First-principles data

Hf₄C₃N (Cmmm)
functional: LDA (VWN)
density of states within about 0.2 eV of the Fermi level: 0.172 states/eV per atom

Cs₂SnBr₆ (cesium hexabromostannate) (Fm3̄m), on the lattice of Cs2SnI6
functional: DFT-PBEsol
remark: without LO-TO splitting
highest zone-center phonon: 200 cm-1

Ag₂CuSn (Pmn2₁)
functional: DFT (r2SCAN)
lattice constant a: 4.634 Å
lattice constant b: 5.006 Å
lattice constant c: 5.969 Å
density: 9.547 g/cm³
mean distance to the nearest neighbour: 2.827 Å

InPb₂NbO₆ (P4/mmm)
functional: DFT-PBEsol
volume: 13.7 Å³/atom